crystal	space group	functional	result
aluminum hafnium oxide Al$_{2}$Hf$_{2}$O$_{7}$	Fd$\bar{3}$m, #227	r²SCAN	density 7.96 g/cm³; energy above competing phases 193 meV/atom; cohesive energy 7.00 eV/atom
Ca4YO5	I4/mmm	r²SCAN	density 3.98 g/cm³; energy above competing phases 52 meV/atom; cohesive energy 5.83 eV/atom; states at Fermi level 0.12 per eV per atom